With PBE, we obtain for a neutral La vacancy in CaLaSn (P63/mmc) (36-atom cell) a mean density of states in a window of roughly ±0.4 eV centred on E_F of 0.699 states/eV per atom.
Calculations on a neutral O vacancy (next to 2 Nb and 1 Ti) in TiNbO4 (Cmmm) (24-atom cell) with LAK yield a mean density of states in a window of roughly ±0.4 eV centred on E_F of 0.310 states/eV per atom.